Computed values

Formula  Case  Method  Remark  Result
amorphous Ga-Zn mixed oxide with a molar Ga-to-Zn ratio of 5:1  O atom (neighbours Ga at 1.82 Å (which has 4 O), Ga at 1.87 Å (4 O), Zn at 1.93 Å (4 O); 3.18 Å from the defect) at an O vacancy holding two H (charge 0; as two H on metals; the missing O was bonded to 3 Ga; nearest metals Ga at 1.6 Å, Ga at 2.0 Å, Ga at 2.1 Å, Ga at 3.5 Å and Ga at 3.5 Å)  LAK ΔSCF on r2SCAN geometries  not checked against measurements; a learned potential made the glass  O 1s binding energy relative to the average for oxygen in the defect-free film 0.58 eV
bare W(110) surface  reaction Hf(NEtMe)4 → C12H31HfN4* + H* (by C-H scission; Hf(NEtMe)4 = tetrakis(ethylmethylamido)hafnium) at a full inhibitor layer of pyridine (bound by pyridine → C5H4N* + ½ H2; 4.7 per nm²), less one molecule per cell,, surface cell area 1.48 nm²  optB88-vdW//r2SCAN+rVV10  not checked against measurements; the inhibitors move aside, over an unknown barrier  E_TS relative to the separated reactants 0.54 eV; barrier height measured from the adsorbed state 1.69 eV; shift of the transition-state energy by the inhibitor, inhibited less uninhibited surface, each at its best site 3.26 eV; reaction energy from the separated reactants to the adsorbed products -0.42 eV
a-InGaZnO4  O atom (neighbours Ga at 1.84 Å (which has 4 O), Ga at 1.84 Å (4 O), Zn at 2.03 Å (4 O); 3.77 Å from the defect) at an O vacancy (charge 0; the missing O was bonded to 1 In and 2 Ga; nearest metals Ga at 1.9 Å, In at 2.2 Å, Ga at 3.0 Å, In at 3.0 Å and Zn at 3.5 Å)  LAK with a full core hole on r2SCAN geometries  such values missed their lab check; a learned potential made the glass; includes a lasting rearrangement of the glass  change in oxygen K-edge X-ray absorption onset energy from that of the same atom without the defect -0.23 eV; ΔE_centroid (O K-edge XAS, relative to the same atom without the defect) -0.04 eV
gaseous HfEtCl  name: chloro(ethyl)hafnium  B2GP-PLYP-D3(BJ)//ωB97X-D3(BJ)  not checked against measurements  first VDE of the corresponding monoanion 0.89 eV
gaseous Bi(vinyl)3  name: trivinylbismuth  CCSD(T)//ωB97X-D3(BJ)  not checked against measurements  vertical IE 8.45 eV; adiabatic ionisation potential (AIP) 8.03 eV
gas-phase reaction SiHMe(OEt)2 → SiHMe(OEt) + OEt  -  ωB97M-V//PBE0-D3(BJ)  not checked against measurements  reaction enthalpy for bond cleavage at 298 K 498.2 kJ mol⁻¹; reaction Gibbs energy, Δ_rG, at T = 298 K and p = 1 bar 439 kJ mol⁻¹; reaction Gibbs energy, Δ_rG, at T = 500 K and p = 1 bar 397 kJ mol⁻¹; reaction Gibbs energy, Δ_rG, at T = 700 K and p = 1 bar 355 kJ mol⁻¹
thermal ALD of Mo3Si on Si-terminated Mo3Si(110) from MoH2Cp2, then SiH2I2  doses: 10 Pa for 2 s then 100 Pa for 10 s, with 5 s purges  a mean-field microkinetic model on r2SCAN+rVV10//rev-vdW-DF2 (worse than guessing on published processes)  this model missed its lab check; growth from the precursor alone may be false; the model has no sink for the precursor's carbon, so any that stays limits growth; some by-products' volatility is assumed; no growth of Mo3Si, with solid SiC favoured; that may be false, as this functional puts deposition too far uphill  net growth per cycle (GPC) of Mo at 100 °C 0.00 atoms/nm²; net growth per cycle (GPC) of Si at 100 °C 0.00 atoms/nm²; net growth per cycle (GPC) of Mo at 200 °C 0.00 atoms/nm²; net growth per cycle (GPC) of Si at 200 °C 0.00 atoms/nm²; net growth per cycle (GPC) of Mo at 300 °C 0.00 atoms/nm²; net growth per cycle (GPC) of Si at 300 °C 0.00 atoms/nm²
a-HfO2 surface covered with fluorine at 6.7 atoms/nm²  reaction BuSH → SBu* + H* (by S-H scission; BuSH = butanethiol), lateral cell area 1.19 nm², under 10 Pa of gas  transition-state theory on optB88-vdW//r2SCAN+rVV10  r2SCAN+rVV10 missed its lab check on sticking probabilities; includes a rearrangement of the surface; one patch of a glass that a learned potential made; the product can fall back, so it assumes a further step that takes 1 s; the slab has a lower form; with estimated vibrations  log10 of the net rate per site in s⁻¹ at 150 °C, for this reaction in the absence of competing ones -11.3; log10 of the net rate per site in s⁻¹ at 250 °C, for this reaction in the absence of competing ones -10.6; log10 of the net rate per site in s⁻¹ at 350 °C, for this reaction in the absence of competing ones -11.2; log10 of the net rate per site in s⁻¹ at 450 °C, for this reaction in the absence of competing ones -11.6